At the rev-vdW-DF2 level, the band of the rock of CH3 bonded to N (the 3rd highest in wavenumber of 3 such; 2 modes per cell) at the reacting site before the step NMe2* + H* → HNMe2 (earlier: HNMe2 dissociates at a bond to H) on clean (0001) surface of ruthenium (1.0 nm² cell) (remark: such values missed their lab check in r2SCAN+rVV10) shows a harmonic wavenumber (intensity-weighted mean) of 1019 cm-1.

At the rev-vdW-DF2 level, the band of the scissor of SiH2 bonded to two Si (one mode per cell) at the reacting site after the step Si2H6(g) → Si2H5* + H* (at the two atoms of one dimer (bare Si and bare Si)) on otherwise H-covered Si(001)-2×1 (2.4 nm² cell) (remark: the product may have lower forms) shows a harmonic wavenumber of 884 cm-1.

At the r2SCAN level, Al_Si–H_i in low quartz (SiO2) (charge 0, C1 symmetry, local vibrational mode: the only one, mainly a stretch of O-H) shows a harmonic wavenumber of 3519 cm-1, a harmonic wavenumber (D in place of the defect's H) of 2562 cm-1 and a harmonic wavenumber (¹⁸O in place of ¹⁶O at an O 0.98 Å from the defect's H) of 3507 cm-1.

According to HSE06 at r2SCAN's lattice, interstitial H next to interstitial H in HfZrO4 [Pc] (polar orthorhombic phase, Hf and Zr in alternate (001) planes, charge 0, C1 symmetry, local vibrational mode: the 3rd highest of 4, mainly a rattling of the whole H2 molecule) has a harmonic wavenumber of 967 cm-1.

At the rev-vdW-DF2 level, the band of the antisymmetric N-H stretch of NH2 bonded to Si (2 modes per cell) at the reacting site after the step N-H* + Hf(NMe2)4 → N-Hf(NMe2)3* + HNMe2 on β-Si3N4(0001) with 6.0 NH2/nm² and 6.0 NH/nm² (1.5 nm² cell) (remark: such values missed their lab check in r2SCAN+rVV10; the product may have lower forms) shows a harmonic wavenumber (intensity-weighted mean) of 3481 cm-1.

At the PBEsol level, the band of the scissor of SH2 bonded to Zn (4 modes per cell) on zinc-blende ZnS(110) with 1 ML of H2S (one per surface Zn), one-third dissociated into SH and H (1.2 nm² cell) shows a harmonic wavenumber (intensity-weighted mean) of 1102 cm-1.

According to r2SCAN, B on Ga's site next to interstitial H in wurtzite GaN [P63mc] (charge +1, Cs symmetry, local vibrational mode: the 8th highest of 13, mostly of atoms other than the defect's H and B, in a phonon gap) (remark: its lab check passed, but had no case like this) has a harmonic wavenumber of 500 cm-1, a harmonic wavenumber (D in place of the defect's H) of 492 cm-1, a harmonic wavenumber (¹⁰B in place of ¹¹B at the defect's B) of 500 cm-1 and a harmonic wavenumber (¹⁵N in place of ¹⁴N at an N 1.01 Å from the defect's H) of 494 cm-1.

According to PBEsol, the band of the Al-O stretch of OH bonded to two Al (mixed with the bend of OH bonded to two Al; motion of the slab's own bonds; the higher in wavenumber of 2 such; one mode per cell) at the reacting site after the step O-H* + MoOCl4 → O-MoOCl3* + HCl on hydroxyl-terminated α-Al2O3(0001) (15.3 μ-OH/nm²) (1.4 nm² cell) (remark: such values missed their lab check in r2SCAN+rVV10; the product may have lower forms; less sure, as it couples to atoms that were held) has a harmonic wavenumber of 712 cm-1.

According to PBEsol, the band of the rock of CH3 bonded to Si (mixed with the antisymmetric Si-C stretch of CH3 bonded to Si; the 3rd highest in wavenumber of 3 such; 3 modes per cell) at the reacting site after the step O-H* + SiMe3(NMe2) → O-SiMe3* + HNMe2 on hydroxylated monoclinic HfO2(-111) with terminal and bridging OH densities of 2.3 and 2.3 nm⁻² respectively (1.3 nm² cell) (remark: such values missed their lab check in r2SCAN+rVV10; the product may have lower forms) has a harmonic wavenumber (intensity-weighted mean) of 658 cm-1.

At the rev-vdW-DF2 level, the band of the symmetric Mo-O stretch of O bonded to Mo (one mode per cell) at the reacting site after the step Si-H* + MoO2Cl2 → Si-MoO2Cl* + HCl on 4H-SiC(0001) surface with each topmost Si atom terminated by one H (1.0 nm² cell) (remark: the product may have lower forms) shows a harmonic wavenumber of 994 cm-1.

At the r2SCAN level, H_i–H_i in cuprite Cu2O (charge 0, C1 symmetry, local vibrational mode: the 2nd highest of 6 found about its light atoms, mainly a stretch of Cu-H) (remark: the structure may be metastable in r2SCAN; the defect has a further local mode, which wasn't calculated; rough, as the stretch pulls hard on its neighbours) shows a harmonic wavenumber of 1500 cm-1 and a harmonic wavenumber (D in place of H at both of the defect's H) of 1070 cm-1.

According to PBEsol at r2SCAN's lattice, C on O's site next to interstitial H in bixbyite In2O3 [Ia-3] (charge -1, C1 symmetry, local vibrational mode: the 2nd highest of 4, a bend or wag of H across its bond to C) has a harmonic wavenumber of 876 cm-1.

At the r2SCAN level, Sc_Zr–H_i in baddeleyite (ZrO2) (charge 0, C1 symmetry, local vibrational mode: the 2nd highest of 3, a bend or wag of H across its bond to O) shows a harmonic wavenumber of 938 cm-1 and a harmonic wavenumber (¹⁸O in place of ¹⁶O at an O 0.98 Å from the defect's H) of 936 cm-1.

According to RPBE at r2SCAN's lattice, interstitial C in zinc-blende SiGe [F-43m] (an ordered alloy, charge -1, Cs symmetry, local vibrational mode: the 2nd highest of 3, mainly a stretch of Ge-C) has a harmonic wavenumber (64-site cell, one k-point) of 697 cm-1.

According to r2SCAN+rVV10, the band of the bend of OH bonded to two Zn (the 2nd highest in wavenumber of 3 such; one mode per cell) on amorphous InGaZnO4 surface carrying 6.9 × 10¹⁴ OH/cm² (1.2 nm² cell) (remark: such values missed their lab check in r2SCAN+rVV10; one small patch, and a learned potential made the glass) has a harmonic wavenumber of 717 cm-1 and a harmonic wavenumber with D in place of H of 546 cm-1.

At the ωB97X-D3(BJ) level, gaseous PCl2⁺ (singlet, cation of: phosphorus dichloride) shows a harmonic wavenumber (mode 1 of 3 in ascending order) of 250 cm-1, a harmonic wavenumber (mode 2 of 3 in ascending order) of 644 cm-1 and a harmonic wavenumber (mode 3 of 3 in ascending order) of 671 cm-1.